DFT (PBEsol) run on GeSiO4 in Cmmm, #65, uniaxial strain ∥ [001]: +2% finished: longest distance from O to its first shell of neighbours = 1.915 Å, mean transverse strain = -0.633 %
DFT (r2SCAN) run on InCu7O4 in C2/m, #12, +1.5% isotropic strain within the (001) plane finished: longest distance from O to its first shell of neighbours = 1.862 Å, strain normal to the (001) plane = -2.415 %
DFT (PBEsol) run on Mg3Zn5O8 in Cm, -1.5% uniaxial strain along [100] finished: longest distance from O to its first shell of neighbours = 1.995 Å, mean transverse strain = 0.499 %
DFT (PBE) run on Pb2SbNbO6 in Amm2, #38, -1% isotropic strain within the (010) plane finished: longest distance from O to its first shell of neighbours = 2.001 Å
DFT (PBE) run on WO3 in Cmcm, +1.6% biaxial strain in the (010) plane finished: longest distance from O to its first shell of neighbours = 1.934 Å, strain normal to the (010) plane = -1.477 %
DFT (PBEsol) run on SrRuO3 in Cmcm, #63, under an applied pressure of 10 GPa finished: longest distance from O to its first shell of neighbours = 2.009 Å, change in volume = -5.170 %
DFT (PBE) run on GeSiN2O in P2_1, #4, +2% isotropic strain within the (100) plane (remark: doubtful) finished: longest distance from O to its first shell of neighbours = 1.782 Å
DFT (PBEsol) run on fergusonite LaNbO4 in C2/c, +1.5% biaxial strain in the (001) plane finished: longest distance from O to its first shell of neighbours = 1.909 Å, strain normal to the (001) plane = -1.349 %